Crystal & Space group & Method & Result \\
\hline
Al2As4Ba2La & C2/m, No. 12 & r²SCAN+rVV10 & Ba-5d N(EF) per eV per Ba atom 0.75; La-5d N(EF) per eV per La atom 0.93; La-4f N(EF) per eV per La atom 0.075; Al-3p N(EF) per eV per Al atom 0.17; As-4s N(EF) per eV per As atom 0.023; As-4p N(EF) per eV per As atom 0.077 \\
Ge2Mn3SiZr3 & P-62m, No. 189 & r²SCAN & 4d orbital population per Zr atom (occupied states) 3.2; DOS-weighted average of E − EF over occupied Zr 4d states -2.06 eV; 3d orbital population per Mn atom (occupied states) 5.7; DOS-weighted average of E − EF over occupied Mn 3d states -2.48 eV; 4s orbital population per Ge atom (occupied states) 1.3; DOS-weighted average of E − EF over occupied Ge 4s states -9.12 eV \\
Cr4S8TlV & Cm, No. 8 & r²SCAN & 11 component of the elastic stiffness tensor in Voigt notation 109 GPa; 12 component of the elastic stiffness tensor in Voigt notation 28.8 GPa; 13 component of the elastic stiffness tensor in Voigt notation 37.7 GPa; 22 component of the elastic stiffness tensor in Voigt notation 147 GPa; 23 component of the elastic stiffness tensor in Voigt notation 36.3 GPa; 33 component of the elastic stiffness tensor in Voigt notation 108 GPa \\
TaTi3 & Imm2, No. 44 & r²SCAN & volume scaling exponent of the magnetic moment 5.67; bulk modulus B 126 GPa \\